Q: What does optB88-vdW//rev-vdW-DF2 give for the reaction Rh(CH2CHCHCH2)(Cp)* → Rh(CH2CHCHCH)(Cp)* + H* on Rh(100) (remark: the same calculation in rev-vdW-DF2 missed its lab check; it probably has a faster way to split)?
A: The ETS relative to the gas-phase reactant is -3.10 eV.